Relaxed structures from a DFT study of interstitial Na at the Si core of the Lomer edge dislocation in SiC (F-43m)

They can include metastable forms and reference structures, such as a clean host or a free molecule. Learned potentials proposed many of the starting structures, and made any amorphous part.

The defect in the dipole's cell (C280NaSi280, net moment 1 μB), relaxed in r2SCAN:
561
Lattice="15.3561 -15.482 -1.5404 15.3562 15.482 1.5401 0 0 12.3218" pbc="T T T"
Si 15.302 -13.821 0
C 13.909 -12.652 0
C 16.951 -12.723 0
Si 15.746 -9.396 0.001
Si 18.823 -9.434 0.002
Si 12.736 -9.321 0
Si 9.728 -9.209 0
C 14.275 -8.265 0.001
C 17.31 -8.302 0.001
C 20.423 -8.341 0.003
C 8.186 -8.196 0
C 11.269 -8.208 0
Si 6.646 -5.169 0
Si 9.73 -5.169 0
Si 12.744 -5.08 0
Si 15.739 -4.992 0.001
Si 18.823 -4.947 0.001
Si 21.966 -4.878 0.001
Si 25.118 -4.878 0
C 8.188 -4.183 0
C 5.174 -4.065 0
C 11.203 -4.068 0
C 14.171 -3.913 0.001
C 17.219 -3.862 0.001
C 20.341 -3.791 0.001
C 26.745 -3.789 0
C 23.543 -3.691 0
Si 9.391 -1.155 0
Si 6.993 -1.146 0
Si 4.155 -0.694 0
Si 12.235 -0.704 0
Si 1.113 -0.588 0
Si 15.268 -0.591 0
Si 18.362 -0.519 0.001
Si 28.726 -0.517 0
Si 21.552 -0.367 0.001
Si 25.533 -0.366 0
C 15.061 -14.907 1.541
Si 14.07 -11.565 1.541
Si 17.116 -11.629 1.542
C 18.751 -10.553 1.543
C 15.66 -10.489 1.541
C 12.675 -10.375 1.541
Si 8.187 -7.187 1.541
Si 11.274 -7.19 1.541
Si 14.29 -7.199 1.541
Si 17.326 -7.19 1.542
Si 20.431 -7.193 1.544
Si 23.541 -7.198 1.542
C 6.639 -6.178 1.542
C 9.735 -6.179 1.542
C 12.78 -6.122 1.542
C 15.789 -6.084 1.541
C 18.866 -6.071 1.542
C 21.987 -6.032 1.541
Si 5.235 -3.037 1.55
Si 14.057 -2.833 1.543
Si 17.104 -2.762 1.541
Si 20.258 -2.666 1.541
Si 26.827 -2.666 1.54
Si 23.541 -2.535 1.541
C 3.924 -1.767 1.543
C 12.457 -1.773 1.545
C 15.474 -1.676 1.541
C 18.565 -1.614 1.541
C 28.524 -1.612 1.54
C 21.774 -1.481 1.541
C 25.314 -1.479 1.54
Si 3.017 1.596 1.543
Si 13.365 1.589 1.542
Si 16.429 1.657 1.541
Si 19.441 1.755 1.541
Si 27.643 1.757 1.54
Si 22.253 2.084 1.541
Si 24.83 2.084 1.54
C 4.729 2.669 1.543
C 11.649 2.667 1.541
C 14.779 2.759 1.54
C 17.82 2.83 1.54
C 20.701 3.048 1.541
C 26.383 3.048 1.54
C 23.542 3.322 1.541
Si 6.609 5.969 1.548
Si 9.756 5.962 1.546
Si 12.903 6.045 1.541
Si 15.982 6.085 1.541
Si 18.991 6.161 1.541
Si 22 6.273 1.541
C 8.185 7.119 1.542
C 11.301 7.138 1.542
C 14.417 7.18 1.54
C 17.453 7.218 1.54
C 20.459 7.274 1.541
Si 18.99 10.403 1.541
Si 12.906 10.534 1.54
Si 15.993 10.49 1.54
C 14.513 11.622 1.54
C 17.563 11.572 1.54
Si 8.189 -3.201 1.553
Si 11.145 -3.041 1.55
C 6.765 -2.08 1.56
C 9.616 -2.084 1.562
Si 6.124 1.445 1.583
Si 10.287 1.417 1.583
C 8.143 2.526 1.57
Si 15.31 -13.821 3.081
C 13.914 -12.653 3.081
C 16.966 -12.725 3.081
Si 15.747 -9.396 3.081
Si 18.825 -9.435 3.083
Si 12.737 -9.321 3.081
Si 9.728 -9.21 3.081
C 14.276 -8.266 3.081
C 17.311 -8.302 3.082
C 20.427 -8.344 3.084
C 8.186 -8.197 3.081
C 11.27 -8.21 3.081
Si 6.646 -5.171 3.086
Si 9.73 -5.171 3.086
Si 12.744 -5.08 3.085
Si 15.738 -4.992 3.082
Si 18.823 -4.946 3.082
Si 21.966 -4.878 3.081
Si 25.118 -4.877 3.081
C 8.188 -4.19 3.091
C 5.173 -4.068 3.088
C 11.204 -4.071 3.089
C 14.17 -3.913 3.083
C 17.218 -3.861 3.082
C 20.341 -3.79 3.081
C 26.746 -3.789 3.081
C 23.543 -3.69 3.081
Si 7.035 -1.036 3.081
Si 9.346 -1.041 3.082
Si 4.159 -0.687 3.087
Si 12.226 -0.693 3.089
Si 1.115 -0.586 3.082
Si 15.264 -0.588 3.082
Si 18.361 -0.518 3.081
Si 28.727 -0.517 3.081
Si 21.551 -0.367 3.081
Si 25.534 -0.366 3.081
C 5.873 0.367 3.094
C 10.514 0.356 3.098
C 2.788 0.512 3.082
C 13.592 0.509 3.081
C 16.673 0.573 3.081
C 19.765 0.672 3.081
C 27.323 0.673 3.081
C 22.724 1.068 3.081
C 24.361 1.068 3.081
Si 8.177 3.624 3.104
Si 4.894 3.778 3.09
Si 11.476 3.776 3.089
Si 14.612 3.852 3.082
Si 17.658 3.917 3.081
Si 20.607 4.098 3.081
Si 26.476 4.098 3.081
Si 23.541 4.286 3.081
C 6.582 4.804 3.088
C 9.783 4.796 3.084
C 12.975 4.928 3.082
C 16.068 4.994 3.081
C 19.053 5.108 3.081
C 22.012 5.269 3.081
C 25.072 5.269 3.081
Si 11.295 8.287 3.082
Si 14.403 8.291 3.081
Si 17.44 8.284 3.081
Si 20.456 8.292 3.081
C 12.863 9.41 3.081
C 15.941 9.4 3.081
C 18.951 9.361 3.082
C 9.742 9.451 3.081
Si 14.628 12.722 3.081
Si 17.68 12.653 3.082
C 16.262 13.809 3.081
C 15.064 -14.906 4.621
Si 14.072 -11.565 4.621
Si 17.121 -11.63 4.621
C 18.757 -10.558 4.621
C 15.663 -10.49 4.621
C 12.676 -10.376 4.621
Si 8.187 -7.189 4.623
Si 11.274 -7.192 4.623
Si 14.29 -7.199 4.622
Si 17.326 -7.19 4.621
Si 20.431 -7.193 4.621
Si 23.542 -7.199 4.621
C 6.639 -6.182 4.624
C 9.735 -6.183 4.624
C 12.78 -6.124 4.624
C 15.789 -6.084 4.622
C 18.866 -6.071 4.621
C 21.988 -6.032 4.621
Si 8.188 -3.176 4.623
Si 5.249 -3.018 4.622
Si 11.13 -3.021 4.623
Si 14.052 -2.83 4.624
Si 17.102 -2.76 4.622
Si 20.257 -2.666 4.622
Si 26.827 -2.665 4.621
Si 23.541 -2.535 4.621
C 9.606 -2.05 4.62
C 6.772 -2.047 4.619
C 3.925 -1.764 4.624
C 12.455 -1.768 4.625
C 15.471 -1.674 4.622
C 18.564 -1.613 4.621
C 28.525 -1.611 4.621
C 21.773 -1.48 4.621
C 25.314 -1.479 4.621
Si 6.231 1.442 4.627
Si 10.149 1.437 4.627
Si 3.042 1.598 4.622
Si 13.335 1.594 4.621
Si 16.42 1.658 4.621
Si 19.438 1.756 4.621
Si 27.646 1.757 4.621
Si 22.252 2.084 4.621
Si 24.83 2.084 4.621
C 8.183 2.419 4.62
C 4.775 2.658 4.621
C 11.598 2.658 4.62
C 14.764 2.758 4.62
C 17.815 2.829 4.621
C 20.699 3.047 4.621
C 26.384 3.047 4.621
C 23.542 3.321 4.621
Si 6.614 5.96 4.626
Si 9.755 5.955 4.624
Si 12.902 6.044 4.622
Si 15.981 6.084 4.621
Si 18.991 6.16 4.621
Si 22 6.272 4.621
C 8.186 7.117 4.622
C 11.299 7.136 4.622
C 14.416 7.18 4.621
C 17.453 7.217 4.621
C 20.459 7.273 4.621
Si 18.99 10.403 4.625
Si 12.907 10.535 4.621
Si 15.994 10.491 4.621
C 14.513 11.622 4.621
C 17.563 11.572 4.622
Si 15.31 -13.821 6.161
C 13.914 -12.653 6.161
C 16.966 -12.725 6.161
Si 15.748 -9.397 6.161
Si 18.825 -9.435 6.159
Si 12.738 -9.322 6.161
Si 9.728 -9.211 6.161
C 14.277 -8.268 6.161
C 17.312 -8.303 6.161
C 20.427 -8.344 6.158
C 8.186 -8.2 6.161
C 11.27 -8.212 6.161
Si 6.648 -5.165 6.161
Si 9.727 -5.165 6.161
Si 12.739 -5.076 6.161
Si 15.737 -4.992 6.161
Si 18.822 -4.946 6.161
Si 21.965 -4.877 6.161
Si 25.118 -4.877 6.161
C 8.187 -4.178 6.161
C 5.178 -4.06 6.161
C 11.198 -4.062 6.161
C 14.169 -3.913 6.161
C 17.218 -3.861 6.161
C 20.34 -3.79 6.161
C 26.746 -3.789 6.161
C 23.543 -3.69 6.161
Si 7.039 -1.037 6.161
Si 9.339 -1.038 6.161
Si 4.173 -0.678 6.161
Si 12.207 -0.68 6.161
Si 1.12 -0.584 6.161
Si 15.257 -0.586 6.161
Si 18.358 -0.518 6.161
Si 28.729 -0.516 6.161
Si 21.55 -0.366 6.161
Si 25.534 -0.366 6.161
C 5.896 0.378 6.161
C 10.482 0.375 6.161
C 2.796 0.514 6.161
C 13.582 0.512 6.161
C 16.668 0.574 6.161
C 19.762 0.672 6.161
C 27.325 0.673 6.161
C 22.724 1.068 6.161
C 24.361 1.068 6.161
Si 8.185 3.588 6.161
Si 4.905 3.77 6.161
Si 11.467 3.769 6.16
Si 14.607 3.852 6.161
Si 17.655 3.916 6.161
Si 20.606 4.097 6.161
Si 26.477 4.098 6.161
Si 23.541 4.285 6.161
C 6.592 4.79 6.161
C 9.778 4.788 6.16
C 12.97 4.924 6.16
C 16.065 4.993 6.161
C 19.052 5.106 6.161
C 22.011 5.268 6.161
C 25.072 5.267 6.161
Si 11.295 8.286 6.161
Si 14.403 8.292 6.161
Si 17.44 8.283 6.162
Si 20.455 8.29 6.163
C 12.863 9.411 6.161
C 15.941 9.4 6.161
C 18.951 9.36 6.163
C 9.742 9.451 6.161
Si 14.63 12.723 6.161
Si 17.684 12.656 6.162
C 16.263 13.81 6.162
C 15.061 -14.907 7.701
Si 14.07 -11.565 7.701
Si 17.116 -11.629 7.7
C 18.751 -10.553 7.7
C 15.66 -10.489 7.701
C 12.675 -10.376 7.702
Si 8.187 -7.189 7.7
Si 11.274 -7.192 7.7
Si 14.29 -7.199 7.7
Si 17.326 -7.19 7.701
Si 20.431 -7.193 7.699
Si 23.541 -7.198 7.699
C 6.639 -6.182 7.698
C 9.735 -6.183 7.698
C 12.78 -6.124 7.699
C 15.789 -6.085 7.701
C 18.866 -6.072 7.7
C 21.987 -6.032 7.701
Si 8.188 -3.176 7.699
Si 5.249 -3.019 7.7
Si 11.13 -3.021 7.699
Si 14.052 -2.83 7.699
Si 17.102 -2.761 7.701
Si 20.257 -2.666 7.702
Si 26.827 -2.665 7.701
Si 23.54 -2.535 7.701
C 9.606 -2.05 7.702
C 6.772 -2.047 7.703
C 3.924 -1.764 7.698
C 12.455 -1.768 7.697
C 15.471 -1.675 7.701
C 18.564 -1.613 7.701
C 28.525 -1.611 7.701
C 21.773 -1.48 7.702
C 25.314 -1.479 7.701
Si 6.231 1.442 7.695
Si 10.149 1.438 7.694
Si 3.042 1.598 7.701
Si 13.335 1.594 7.7
Si 16.42 1.658 7.701
Si 19.438 1.755 7.701
Si 27.646 1.757 7.701
Si 22.252 2.084 7.702
Si 24.83 2.084 7.701
C 8.182 2.419 7.702
C 4.775 2.658 7.702
C 11.598 2.658 7.7
C 14.764 2.758 7.701
C 17.815 2.829 7.701
C 20.699 3.047 7.702
C 26.384 3.047 7.701
C 23.542 3.321 7.702
Si 6.614 5.96 7.697
Si 9.754 5.955 7.697
Si 12.902 6.044 7.699
Si 15.981 6.084 7.701
Si 18.99 6.159 7.701
Si 22 6.271 7.701
C 8.186 7.117 7.7
C 11.299 7.136 7.699
C 14.416 7.18 7.7
C 17.452 7.216 7.701
C 20.458 7.271 7.701
Si 18.994 10.408 7.701
Si 12.907 10.535 7.701
Si 15.995 10.491 7.701
C 14.514 11.622 7.701
C 17.564 11.573 7.701
Si 15.302 -13.822 9.241
C 13.909 -12.652 9.242
C 16.951 -12.724 9.242
Si 15.746 -9.396 9.241
Si 18.823 -9.434 9.24
Si 12.737 -9.321 9.241
Si 9.728 -9.21 9.241
C 14.275 -8.266 9.241
C 17.31 -8.302 9.241
C 20.423 -8.341 9.239
C 8.186 -8.197 9.241
C 11.269 -8.209 9.241
Si 6.645 -5.171 9.237
Si 9.73 -5.171 9.236
Si 12.743 -5.08 9.237
Si 15.738 -4.992 9.241
Si 18.823 -4.947 9.241
Si 21.965 -4.878 9.241
Si 25.118 -4.878 9.241
C 8.188 -4.19 9.232
C 5.173 -4.068 9.234
C 11.203 -4.071 9.233
C 14.17 -3.913 9.24
C 17.219 -3.862 9.241
C 20.341 -3.79 9.242
C 26.745 -3.789 9.241
C 23.542 -3.691 9.241
Si 7.035 -1.037 9.241
Si 9.345 -1.041 9.241
Si 4.159 -0.687 9.235
Si 12.226 -0.693 9.233
Si 1.115 -0.586 9.241
Si 15.264 -0.588 9.24
Si 18.361 -0.518 9.242
Si 28.727 -0.517 9.241
Si 21.551 -0.367 9.242
Si 25.534 -0.366 9.241
C 5.872 0.366 9.229
C 10.513 0.357 9.223
C 2.788 0.512 9.241
C 13.592 0.509 9.24
C 16.673 0.573 9.241
C 19.765 0.672 9.242
C 27.323 0.673 9.242
C 22.724 1.068 9.242
C 24.361 1.068 9.242
Si 8.177 3.624 9.218
Si 4.894 3.778 9.233
Si 11.476 3.776 9.232
Si 14.611 3.852 9.24
Si 17.657 3.916 9.241
Si 20.607 4.097 9.242
Si 26.476 4.098 9.242
Si 23.541 4.285 9.242
C 6.582 4.804 9.234
C 9.783 4.796 9.237
C 12.975 4.928 9.239
C 16.067 4.994 9.241
C 19.053 5.107 9.242
C 22.012 5.268 9.242
C 25.072 5.268 9.242
Si 11.295 8.287 9.239
Si 14.403 8.291 9.24
Si 17.44 8.283 9.24
Si 20.455 8.29 9.24
C 12.863 9.41 9.241
C 15.941 9.399 9.241
C 18.951 9.36 9.239
C 9.742 9.451 9.241
Si 14.63 12.723 9.241
Si 17.684 12.656 9.24
C 16.263 13.81 9.241
Si 6.123 1.445 10.739
Si 10.287 1.417 10.739
C 15.06 -14.907 10.782
Si 14.068 -11.564 10.782
Si 17.112 -11.629 10.782
C 18.748 -10.552 10.782
C 15.658 -10.487 10.782
C 12.674 -10.374 10.782
Si 8.187 -7.187 10.781
Si 11.274 -7.19 10.781
Si 14.29 -7.199 10.781
Si 17.325 -7.19 10.782
Si 20.431 -7.193 10.782
Si 23.541 -7.198 10.782
C 6.639 -6.178 10.781
C 9.735 -6.179 10.781
C 12.78 -6.122 10.781
C 15.789 -6.084 10.782
C 18.866 -6.072 10.782
C 21.987 -6.032 10.782
Si 8.189 -3.201 10.769
Si 5.235 -3.037 10.773
Si 11.145 -3.041 10.772
Si 14.057 -2.833 10.78
Si 17.104 -2.762 10.782
Si 20.258 -2.666 10.782
Si 26.827 -2.666 10.781
Si 23.541 -2.536 10.782
C 6.765 -2.08 10.762
C 9.616 -2.084 10.761
C 3.924 -1.767 10.779
C 12.457 -1.773 10.778
C 15.474 -1.676 10.781
C 18.565 -1.614 10.782
C 28.524 -1.612 10.781
C 21.774 -1.481 10.782
C 25.314 -1.48 10.782
Si 3.017 1.596 10.78
Si 13.365 1.589 10.779
Si 16.429 1.657 10.782
Si 19.441 1.755 10.782
Si 27.643 1.757 10.782
Si 22.253 2.084 10.782
Si 24.83 2.084 10.782
C 8.143 2.526 10.751
C 4.729 2.669 10.78
C 11.649 2.667 10.779
C 14.779 2.759 10.782
C 17.82 2.83 10.782
C 20.701 3.048 10.782
C 26.383 3.048 10.782
C 23.542 3.321 10.782
Si 6.609 5.969 10.774
Si 9.756 5.962 10.776
Si 12.903 6.045 10.78
Si 15.982 6.085 10.781
Si 18.991 6.16 10.782
Si 22 6.272 10.782
C 8.185 7.119 10.78
C 11.3 7.138 10.78
C 14.417 7.18 10.781
C 17.453 7.217 10.781
C 20.459 7.273 10.781
Si 18.989 10.403 10.778
Si 12.906 10.535 10.781
Si 15.994 10.491 10.781
C 14.513 11.622 10.781
C 17.563 11.572 10.78
C 10.492 0.342 12.322
C 5.903 0.358 12.322
C 2.79 0.512 12.322
C 13.593 0.507 12.321
C 16.675 0.572 12.322
C 19.766 0.672 12.322
C 27.323 0.673 12.322
Na 8.203 1.026 12.321
C 22.725 1.068 12.322
C 24.361 1.068 12.322
Si 8.167 3.691 12.322
Si 4.887 3.779 12.322
Si 11.48 3.775 12.321
Si 14.615 3.852 12.322
Si 17.659 3.917 12.322
Si 20.608 4.098 12.322
Si 26.475 4.099 12.322
Si 23.541 4.286 12.322
C 6.57 4.822 12.322
C 9.787 4.808 12.321
C 12.976 4.928 12.321
C 16.069 4.995 12.322
C 19.054 5.108 12.322
C 22.012 5.269 12.322
C 25.072 5.269 12.322
Si 11.294 8.287 12.322
Si 14.403 8.291 12.322
Si 17.44 8.284 12.322
Si 20.456 8.292 12.322
C 12.863 9.41 12.322
C 15.941 9.4 12.322
C 18.951 9.361 12.321
C 9.742 9.45 12.322
Si 14.628 12.722 12.322
Si 17.68 12.653 12.321
C 16.261 13.809 12.321
